Computed values

According to r²SCAN, LiCN (space group No. 186) has a ΔEf of -0.32 eV/atom. As measured, LiCN (Pnma) has a formation enthalpy of -0.418 eV/atom.

At the PBE level, CaGeB3 (space group No. 65) shows a ΔEf of -0.35 eV/atom.

At the r²SCAN+rVV10 level, KCrO2 (space group No. 194) shows a ΔEf of -2.21 eV/atom.

According to r²SCAN, Mg4TlBi3 (space group No. 123) has a ΔEf of -0.26 eV/atom.

According to PBE, ZrSi (space group No. 225) has a ΔEf of -0.70 eV/atom. As measured, ZrSi (phase not stated) has a formation enthalpy of -160 kJ/mol.

According to r²SCAN, LiCu3S2 (space group No. 1) has a ΔEf of -0.47 eV/atom.

According to r²SCAN+rVV10, Ir3TeIBr6 (space group R3m) has a ΔEf of -0.32 eV/atom.

According to HSE06, KCu4Br5 (space group No. 82) has a ΔEf of -0.76 eV/atom.

According to r²SCAN, Li4Cu4O5 (space group I4mm) has a ΔEf of -1.22 eV/atom.

According to PBE, LaAu2Ga (space group No. 63) has a ΔEf of -0.72 eV/atom.

At the r²SCAN+rVV10 level, Ba2LaCuSe4 (space group No. 36) shows a ΔEf of -1.96 eV/atom.

According to PBE, RbAuO (space group No. 63) has a ΔEf of -0.78 eV/atom.